antiperovskite MgCo3C, element: C by r²SCAN, with a core hole -> average C 1s binding energy (core-hole method) 283.27 eV, range of C 1s core-level binding energies across sites 0.00 eV